{"formula": "4H-silicon carbide", "case": "Bi_Si defect, polytype 4H, site Si_h, q = +1, N_def = 1E20 cm^-3, carrier scattering excluded, direction-averaged", "xc": "HSE06 (partly with r2SCAN force constants) + T-matrix and Boltzmann transport", "remark": "the same calculation in r2SCAN missed its lab check on dopants that give free carriers; the defect's scattering is probably a little low; from a small supercell, whose images affect the defect strongly", "lattice thermal conductivity at 200 K [W/(m K)]": 181, "lattice thermal conductivity at 400 K [W/(m K)]": 114, "lattice thermal conductivity at 600 K [W/(m K)]": 84.5}
{"formula": "C", "sg": "Fd-3m", "case": "interstitial As, charge +1, 2 unpaired electrons, no free-carrier scattering, 1e20 defects/cm³", "xc": "HSE06 (partly with r2SCAN force constants) + T-matrix and Boltzmann transport", "remark": "the same calculation in r2SCAN missed its lab check on dopants that give free carriers; leaves out scattering by the defect's spin or reorientation; from a small supercell, whose images affect the defect strongly", "lattice thermal conductivity at 200 K [W/(m K)]": 645, "lattice thermal conductivity at 400 K [W/(m K)]": 377, "lattice thermal conductivity at 600 K [W/(m K)]": 353}